bare C54-TiSi2(001), Si atom (in C8H21N2Si; bonded to H and 2 N, and to Si of the surface) of reacted SiH2(NHtBu)2 (split into C8H21N2Si (on Si and Ti) and H (on Si)), coverage 0.64 per nm² by RPBE ΔSCF on r2SCAN+rVV10 geometries (remark: not checked against measurements; the thin slab distorts; the surface is metastable, as it has a lower form; other products may be lower) → core-level Si 2p3/2 binding-energy shift (relative to Si bonded to 2 H and 2 N in gaseous SiH2(NHtBu)2, after adding the adsorbate-free surface's work function) -1.37 eV